Computed values

HSE06 predicts that the complex formed by calcium at the gallium position and fluorine at the nitrogen position (Ca_{Ga}–F_{N}) in GaN has a total magnetization for charge state q = +1 of 0 μ_B and a total magnetization for charge state q = -1 of 0 μ_B.
HSE06 gives Ge on Si's site next to interstitial Ni in diamond cubic Si (Fd-3m) (remark: Ge_Si–Ni_i(0) is lower with its parts further apart) a total magnetization for charge state q = 0 of 0 μ_B.
HSE06 gives an oxygen–silicon divacancy (V_{O}–V_{Si}) in zircon (ZrSiO4) (remark: v_O–v_Si can rearrange into a lower defect) a total magnetization for charge state q = -2 of 0 μ_B and a total magnetization for charge state q = -3 of 1 μ_B.
HSE06 predicts that C on Al's site next to interstitial O in alpha-Al2O3 (R-3c) (remark: some electrons of C_Al–O_i(-5) may be the host's own; C_Al–O_i(-5) may not be converged) has a total magnetization for charge state q = -5 of 0 μ_B.
HSE06 gives the complex formed by yttrium at the hafnium position and yttrium at the zirconium position (Y_{Hf}–Y_{Zr}) in ordered Hf0.5Zr0.5O2 (Pc) (an ordered alloy) (remark: the host may rearrange around Y_Hf–Y_Zr(+1)) a total magnetization for charge state q = +1 of 1 μ_B.
HSE06 predicts that the complex formed by tellurium at the phosphorus position and an interstitial hydrogen atom (Te_{P}–H_{i}) in GaP (remark: Te_P–H_i(+2) is lower with its parts further apart) has a total magnetization for charge state q = +2 of 0 μ_B.
HSE06 gives the complex formed by scandium at the zirconium position and titanium at the zirconium position (Sc_{Zr}–Ti_{Zr}) in monoclinic ZrO2 (P2_1/c) a total magnetization for charge state q = 0 of 1 μ_B, a total magnetization for charge state q = -1 of 0 μ_B and a total magnetization for charge state q = -2 of 1 μ_B.
HSE06 gives the complex formed by calcium at the hafnium position and strontium at the hafnium position (Ca_{Hf}–Sr_{Hf}) in monoclinic HfO2 (remark: the host may rearrange around Ca_Hf–Sr_Hf(-1)) a total magnetization for charge state q = -1 of 1 μ_B.